According to DFT (PBEsol), monoclinic InAu [Pm] has an average volume per atom of 21 A^3/atom.
At the r2SCAN meta-GGA level, orthorhombic ordered Sc0.6Al0.4N [Immm] shows an average volume per atom of 10 A^3/atom.